(100)-oriented molybdenum diphosphide surface (space group C2/m), 11.1 Å thick film by r2SCAN => electron work function 4.72 eV
ordered Hf0.25Ti0.75O2 (space group Immm), neutral hafnium-on-titanium antisite defect (site 2 of 2), pure-element reservoirs, 36-atom supercell by PBE => defect formation energy -0.97 eV
TaN, (11-20) film, about 10 Å thick, with W for the outermost Ta by PBE => mean nearest-neighbor separation 2.162 Å, z_max − z_min of the atomic positions 8.550 Å, first-neighbor distance from a substitutional site to the film's host atoms 2.044 Å
fcc elemental ruthenium by PET-OMat-S (machine-learned potential) => compression modulus 293 GPa [experiment: Ru (hcp, P63/mmc): bulk modulus = 320.8 GPa]
zinc tin nitride (space group R3m), neutral tin-on-zinc antisite defect, 28-atom supercell by LDA => calculated E_LUMO − E_HOMO 0.000 eV
Ta6C5Si, film, in (100) orientation,, ≈10-Å-thick layer, film plane {110} in the underlying cubic frame by r2SCAN => electronic density of states near the Fermi level (within about 0.2 eV) 0.332 states/eV per atom
TiSn3S7Se, neutral Sn vacancy (next to 5 S and 1 Se) in a sheet, 36-atom cell, from the pure elements by r2SCAN => defect formation energy 3.53 eV
B2NP (space group R3m) by HSE06@PBE => calculated E_g (direct) 2.262 eV
zinc-blende AlAs (space group F-43m), (110) surface, 18.1 Å film by PBEsol (remark: doubtful: it includes the strain energy of another functional's geometry) => E_surf 0.82 J m-2
(110)-oriented NaCl-type rubidium bromide surface, 9.7 Å thick film by LDA => E_surf 0.33 J m-2
ordered InSe0.5S0.5 (space group R3m) by MACE-MPA-0+D3(BJ) (machine-learned potential) => mean atomic volume 28.7 Å^3/atom
TaW (space group Cmmm) by PBE => electronic density of states near the Fermi level (within about 0.2 eV) 0.758 states/eV per atom, average Fermi velocity 6.265 10⁵ m/s